Computed values

Stillinger-Weber (force field) run on ZnTe (F-43m), -2.4% biaxial strain in the (001) plane finished: energy relative to the unstrained structure = 7.322 meV/atom, average in-plane stress (tensile positive) = -1.805 GPa
Tersoff (force field) run on 2H-SiC (P63mc), +1.5% biaxial strain in the (10-10) plane finished: energy relative to the unstrained structure = 7.697 meV/atom, average in-plane stress (tensile positive) = 7.755 GPa
PET-OMat-S (machine-learned potential) run on trigonal AlB2N2P (P3m1), +1.5% biaxial strain in the (0001) plane, other dimensions held finished: energy relative to the unstrained structure = 6.025 meV/atom, average in-plane stress (tensile positive) = 6.471 GPa
rigid-ion Morse (force field) run on hexagonal MgZnO2 (P-6m2), -1% biaxial strain in the (0001) plane finished: energy relative to the unstrained structure = 2.045 meV/atom, average in-plane stress (tensile positive) = -3.058 GPa
PBE+D3 run on CuAu-ordered GaAlN2 (P-4m2), -1% biaxial strain in the (001) plane finished: energy relative to the unstrained structure = 2.037 meV/atom, average in-plane stress (tensile positive) = -2.809 GPa
PET-OMAD-S+D3(BJ) (machine-learned potential) run on MgAl2O4 spinel (Fd-3m), -1.5% biaxial strain in the (001) plane finished: energy relative to the unstrained structure = 3.408 meV/atom, average in-plane stress (tensile positive) = -3.807 GPa
PBE run on delafossite AgInO2, +1% biaxial strain in the (0001) plane, other dimensions held finished: energy relative to the unstrained structure = 1.755 meV/atom, average in-plane stress (tensile positive) = 2.100 GPa
PET-MAD-S 1.6 (machine-learned potential) run on cubic Laves phase ZrZn2, -3% uniaxial strain along [001], other dimensions held finished: energy relative to the unstrained structure = 10.01 meV/atom, σ (uniaxial, tension positive) = -6.686 GPa
revPBE run on cubic Na3SbSe4, +1% biaxial strain in the (001) plane finished: energy relative to the unstrained structure = 0.520 meV/atom, average in-plane stress (tensile positive) = 0.275 GPa
PET-OMat-S (machine-learned potential) run on zinc-blende BP, -2.4% biaxial strain in the (001) plane finished: energy relative to the unstrained structure = 16.11 meV/atom, average in-plane stress (tensile positive) = -9.451 GPa
PET-OMat-S (machine-learned potential) run on hcp Hf (P63/mmc), +2% biaxial strain in the (0001) plane finished: energy relative to the unstrained structure = 10.70 meV/atom, average in-plane stress (tensile positive) = 3.730 GPa
PET-OMAD-S (machine-learned potential) run on rock-salt LaS, -1% biaxial strain in the (001) plane finished: energy relative to the unstrained structure = 3.578 meV/atom, average in-plane stress (tensile positive) = -2.178 GPa